Calculated properties

Q: What does LDA give for ordered RbBr0.75Cl0.25 in Im-3m?
A: The hole effective mass (harmonic mean over directions) is 1.028 mₑ.

Q: What does r2SCAN give for HfOs2 intermetallic in P63/mmc?
A: The cell volume per atom is 17 Å³/atom.

Task: estimate the r2SCAN result for LiLaBi2 intermetallic in P4/nmm (-1.5% uniaxial strain along [110]).
Answer: cell volume per atom 29 Å³/atom

Task: estimate the PBEsol+D3(BJ) result for In2GaAlO6 in P-6m2 (+1.6% uniaxial strain along [0001]) (remark: doubtful).
Answer: hole effective mass (harmonic mean over directions) 1.964 mₑ